Calculated properties

DFT (PBE) predicts that N substituting for C in GeSi4C (Cm) (1 in 6) has a substitution energy of -0.4 eV. DFT (PBE) predicts that Cd at the Ag position (Cd_Ag) (site 2 of 3) in AuAg5 (P-3m1, No. 164) (1 in 20) (remark: doubtful: it includes the strain energy of another functional's geometry) has a substitution energy of -0.3 eV. DFT (PBEsol) predicts that vanadium at the Mo position in W2MoSi6 (C222, No. 21) (1 in 4) has a substitution energy of -0.3 eV. DFT-LDA predicts that Br at the Te position (Br_Te) in a sheet of MoSTe (1 in 12) (remark: doubtful: it includes the strain energy of another functional's geometry) has a substitution energy of 0.1 eV.